First-principles data

pristine (010) facet of Pnma NiSi (smallest lattice constant b), surface Ni atom (bonded to 4 Si, and to Si of the adsorbate; level with the adsorbate-free surface's top heavy atom) beside reacted SiF2 (split into FSi (on Ni and Si) and F (on Si)), surface coverage 0.89 nm⁻²; RPBE ΔSCF on r²SCAN+rVV10 geometries (remark: its lab check passed, but had no case like this; the thin slab distorts; the surface is metastable, as it has a lower form; its calibration, in a metal, may not carry over; other products may be lower); core-level Ni 2p3/2 binding energy (from the Fermi level, calibrated to one measured line): 853.30 eV
bare, unpassivated (110) NiAl, surface Ni atom (bonded to 6 Al and 4 Ni, and to W of the adsorbate; 0.1 Å below the adsorbate-free surface's top heavy atom) beside reacted W(CO)6 (split into C5O5W (on Al and Ni) and CO (on Ni)), surface coverage 1.08 nm⁻²; RPBE ΔSCF on r²SCAN+rVV10 geometries (remark: its lab check passed, but had no case like this; other products may be lower); core-level Ni 2p3/2 binding energy (from the Fermi level, calibrated to one measured line): 852.57 eV; core-level Ni 2p3/2 binding-energy shift (relative to the substrate's own line): -0.30 eV